ferrite (iron), Pd_Fe
functional: RPBE
on-site magnetic moment of the solute: 0.5 Bohr magnetons
defect-induced magnetic moment change ΔM: 1.2 Bohr magnetons

nickel (Ni) in Fm3̄m, No. 225, nearest-neighbor Ag_Ni–V_Ni pair, ground-state configuration along the migration path
functional: PBEsol
on-site magnetic moment of the solute: 0.0 Bohr magnetons
defect-induced magnetic moment change ΔM: -1.4 Bohr magnetons